Simulation summary

TaMnPtAl (F-43m); SevenNet-0 (machine-learned potential); formation energy -0.60 eV/atom
SnSSe, atomically thin sheet; HSE06@PBE (remark: doubtful); ionization energy 6.88 eV
SnZrTaSe6, atomically thin sheet; DFT (LDA); density of states within about 0.2 eV of the Fermi level 0.259 states/eV per atom
tetragonal TiVO4 (I-4m2, #119); DFT-PBE; lattice constant a 3.767 Å; lattice constant c 9.566 Å; density 3.984 g/cm³; mean distance to the nearest neighbour 1.927 Å; shortest distance from O to its first shell of neighbours 1.919 Å; longest distance from O to its first shell of neighbours 2.022 Å